Calculated properties

| crystal | space group | case | theory | remark | result | experiment |
|---|---|---|---|---|---|---|
| TiPtSi₂ (titanium platinum silicide) | Pmn2₁ | (010)-oriented surface, 5.6-Å-thick slab | BEEF-vdW | - | workfunction 4.5 eV | - |
| Sr2Ru2O7 | I41/amd | - | HSE06 | - | average DOS within approximately ±0.4 eV of the Fermi level 0.199 states/eV per atom; spin polarisation of the electronic states near the Fermi level -41.82 %; largest single-site spin moment (m_max) 1.792 μB | - |
| NbCo2Al3 | P4/mmm | neutral Co vacancy, 24-atom cell | HISS | - | average DOS within approximately ±0.4 eV of the Fermi level 0.299 states/eV per atom | - |
| CsKSe₅ (cesium potassium selenide) | Cm | - | B3LYP | - | calculated largest eigenvalue gap in the neighborhood of the Fermi level 1.907 eV; calculated HOMO-LUMO gap 1.907 eV | - |
| MgMn2Rh3 | P4/mmm | - | r2SCAN | - | length of lattice vector a 3.034 Å; c-axis length 9.200 Å | - |
| LaIr3Pt2 | P6/mmm | Au substituting for Pt, 1 in 12 | PET-OMat-S (machine-learned potential) | - | substitution energy E_sub 0.5 eV | - |
| La₅As₄S(110) surface | I4/mmm | 9.1-Å-thick slab | TM | - | workfunction 3.1 eV | - |
| β-ZnB₄O₇ | - | substitutional Ge impurity at the B site (site 1 of 2), substituted fraction x = 1/16 | HSE06 | doubtful: it includes the strain energy of another functional's geometry | substitution energy E_sub 5.7 eV | - |
| Rb₂Cu₂TiTe₄ (rubidium copper titanium telluride) | C222 | substitutional Se impurity at the Te site, substituted fraction x = 1/16 | HSE06 | - | substitution energy E_sub -0.5 eV | - |
| TiMnFePt intermetallic | F-43m | (110)-oriented surface, 8.5-Å-thick slab | optPBE-vdW | doubtful | average DOS within approximately ±0.2 eV of the Fermi level 0.835 states/eV per atom; spin polarisation of the electronic states near the Fermi level -3.55 %; largest single-site spin moment (m_max) 3.511 μB | - |
| AgScCaSrTe₄ | P2/m | - | r2SCAN | - | cell volume per atom 31 Å^3/atom | - |
| ordered Ge₀.₉₃₇₅Si₀.₀₆₂₅ | Fmm2 | neutral missing Ge atom (site 2 of 5), 32-site supercell, μ_Ge at the Ge-rich limit | r2SCAN | doubtful | defect formation enthalpy ΔHf 2.8 eV | - |
| In₂Ag₂GeO₆ | C2/m | neutral missing O atom (4-fold site), relative to the pure elements, supercell of 33 atoms | LDA | doubtful: it includes the strain energy of another functional's geometry | defect formation enthalpy ΔHf 3.7 eV | - |
| NiSn intermetallic | P6/mmm | (10-11)-oriented surface, 8.3-Å-thick slab | r2SCAN+rVV10 | - | average DOS within approximately ±0.2 eV of the Fermi level 0.699 states/eV per atom | - |
| Sc3Cu3SiGe2 | P31m | Pt substituting for Cu, 1 in 9 | PBEsol | - | average DOS within approximately ±0.4 eV of the Fermi level 0.310 states/eV per atom | - |
| YZn₂Ga₂ intermetallic | I4/mmm | - | LDA | - | average DOS within approximately ±0.2 eV of the Fermi level 0.242 states/eV per atom | - |
| Ti₃IrRh₂ intermetallic | P4/mmm | substitutional vanadium impurity at the Ti site (next to 8 Rh and 4 Ti), substituted fraction x = 1/12 | HISS | - | average DOS within approximately ±0.4 eV of the Fermi level 0.462 states/eV per atom; spin polarisation of the electronic states near the Fermi level 15.99 %; largest single-site spin moment (m_max) 2.247 μB | - |
| Pd4Cu5 | I4/mmm | (110) surface, 5.7 Å film | BEEF-vdW | doubtful: it includes the strain energy of another functional's geometry | surface formation energy 1.4 J/m^2 | - |
| SnHfSSe₃ | Pm | sheet, 2L | rVV10 | - | cleavage energy 0.4 J/m^2 | - |
| ZnCaSbH | R-3m | substitutional Te impurity at the Sb site, substituted fraction x = 1/8 | SOGGA | - | calculated largest eigenvalue gap in the neighborhood of the Fermi level 0.353 eV; calculated HOMO-LUMO gap 0.000 eV | - |
| CaGeO₃(001) surface | C2/c | 8.0-Å-thick slab | MS0 | - | E_vac − E_VBM 5.8 eV | - |
| Ta2ReMn | Pmma | - | MACE-MPA-0 (machine-learned potential) | - | Debye temperature ΘD from the average sound velocity 385.4 K | - |
| Ga₂InBAs₄(010) surface | Cm | 9.8-Å-thick slab | HSE06 | - | calculated Eg^dir 1.459 eV | - |
| LaScPd2 | P4/mmm | (110) surface, 7.2 Å film | r2SCAN | - | mean nearest-neighbour distance 2.819 Å; distance between the top and bottom atomic planes of the slab 5.430 Å; minimum interatomic distance 2.682 Å | - |
| Zn3S2Te | P3m1 | I substituting for S (site 1 of 2), 25% I | r2SCAN | - | length of lattice vector a 4.048 Å; c-axis length 10.49 Å; mean dopant-site bond length (CN = 4) 2.912 Å; relative change in mean atomic volume 10.71 % | - |
| YHf5N6 | C2/m | - | r2SCAN | - | E_form -1.9 eV atom⁻¹ | - |
| Sc₂Se₃ (scandium selenide) | Fddd | (010)-oriented surface, 8.0-Å-thick slab | PET-OMAD-S (machine-learned potential) | - | surface formation energy 0.5 J/m^2 | - |
| ordered InAs₀.₄Sb₀.₆ | C2/m | - | r2SCAN-L | - | average DOS within approximately ±0.4 eV of the Fermi level 0.534 states/eV per atom | - |
| Mn₂AlO₆ (manganese aluminum oxide) | P-31m | (10-10)-oriented surface, 16.3-Å-thick slab | HSE06 | - | largest single-site spin moment (m_max) 2.666 μB | - |
| stannite-type CdCu₂GeTe₄ | - | substitutional Lu impurity at the Cd site, substituted fraction x = 1/4 | r2SCAN | doubtful | total magnetic moment per cell 0.481 μB; largest single-site spin moment (m_max) 0.029 μB | - |
| SrAgCu2Sb2 | P-3m1 | (10-10) surface, 7.6 Å film | r2SCAN | - | average DOS within approximately ±0.2 eV of the Fermi level 0.421 states/eV per atom | - |
| lithium niobate-type TiMgO₃ | - | - | TPSS | - | strong-absorption edge at α = 10 × 10⁴ cm⁻¹ 3.699 eV; R at 589 nm 17.57 %; n(589 nm) 2.443; k at 589 nm 0.000; n(193 nm) 2.266; k at 193 nm 1.005 | TiMgO3 (geikielite (hexagonal), R-3): refractive index = 2.19 (mean index) |